DFT results

compound  system  method  remark  result
hydroxyl-terminated monoclinic HfO<sub>2</sub>(-111) with 2.3 terminal and 2.3 bridged OH per nm²  band of the O-H stretch of weakly hydrogen-bonded OH bonded to two Hf (one mode per cell) at the reacting site after the step OH* + aniline → NHPh* + H2O, 1.3 nm² per periodic cell  rev-vdW-DF2  not checked against measurements; the product may have lower forms  infrared intensity I<sub>⊥</sub> (per cell, field perpendicular to the surface plane) 30 km/mol
reaction Ni(CH2CHCH2)(Cp)* → Ni(CH2CHCH)(Cp)* + H* on Ni/Si-terminated NiSi(111)  -  rev-vdW-DF2  this method missed its lab check  reaction barrier measured from the adsorbed reactant 1.24 eV; transition-state energy relative to the gas-phase reactant -0.68 eV
hydroxylated monoclinic ZrO<sub>2</sub> (-111) surface with a bridging OH density of 4.5 nm⁻²  reaction O-H* + Ru(EtCp)2 → O-Ru(EtCp)* + EtCpH (Ru(EtCp)2 = bis(ethylcyclopentadienyl)ruthenium) at a full inhibitor layer of butylphosphonic acid (bound by BuPO3H2 + OH* → PC4H10O3* + H2O; 4.5 per nm²), less one molecule per cell,, lateral cell area 1.33 nm², under 10 Pa of gas  transition-state theory on optB88-vdW//r2SCAN+rVV10  not checked against measurements; from a constrained structure, not a true saddle; the reference layer relaxed to a lower form; with estimated vibrations  log10 k<sub>fwd</sub> (k<sub>fwd</sub> in s⁻¹, adsorbed reactant) at 250 °C -38.9
the reaction Al(CH3CH(CH2)CH3)2* + Ti(CH3)Cl3* → Al(CH3CH(CH2)CH3)2Cl* + Ti(CH3)Cl2* on Al-terminated γ-TiAl(110)  -  RPBE//rev-vdW-DF2  only an estimate, as no saddle converged  activation energy relative to the separately adsorbed reactants 0.58 eV
the reaction W((CH3)3CN)2(N(CH3)2)* → W((CH3)3CN)(N(CH3)2)* + (CH3)3CN* on W(110)  -  r2SCAN+rVV10//rev-vdW-DF2  this method puts whole depositions too far uphill  reaction energy E<sub>rxn</sub>, non-interacting separate adsorbates -1.32 eV
β-Si<sub>3</sub>N<sub>4</sub>(0001) surface terminated with 6.0 NH<sub>2</sub> and 6.0 NH per nm²  band of the symmetric N-H stretch of weakly hydrogen-bonded NH2 bonded to Si (the lower in wavenumber of 2 such; 2 modes per cell) at the reacting site after the step N-H* + MoCl5 → N-MoCl4* + HCl, 1.5 nm² per periodic cell  r2SCAN+rVV10  the product may have lower forms  mean bond length ⟨r⟩ of the stretching bonds 1.016 Å; k<sub>∥</sub> (Cartesian, interatomic, along the bond) 40.2 eV/Å²; H-bond length d(H···Cl) 2.49 Å
Si dangling bond with mixed Ge/O/Si backbonding near the interface of a HfO<sub>2</sub>/SiO<sub>2</sub> stack on Si<sub>0.75</sub>Ge<sub>0.25</sub>(001) pseudomorphic to Si  0.6 Å into the Si0.75Ge0.25 from interface 1, the upper (001) face of Si0.75Ge0.25 against SiO2, total charge 0, reaction: Si-H + HCl → Si-Cl + H2  HISS  one path at one site in one model; not checked against measurements  E<sub>a</sub> (forward) 2.71 eV; barrier height for the reverse reaction 2.17 eV; ΔE<sub>rxn</sub> 0.54 eV
H:Si(100)-(2×1) with one Si–H bond per dimer atom  ordered monolayer of the alkene C8H8 (Si-H* + R-CH=CH2 → Si-CH2CH2R*, R = phenyl), 3.38 × 10¹⁴ molecules/cm², 2 per cell  r2SCAN+rVV10 on rev-vdW-DF2 geometries  not checked against measurements  monolayer formation energy per molecule from the uncoated substrate and the vapor (negative values favorable) -1.67 eV